Calculated properties

[AFQMC on the volume (with the RPA's size correction)] CaZr(BO3)2 (calcium zirconium borate) (R-3, #148): B_AFQMC = 118.7 GPa, V_AFQMC = 11.27 Å³ per atom, relative AFQMC correction to the equilibrium volume = -0.7 %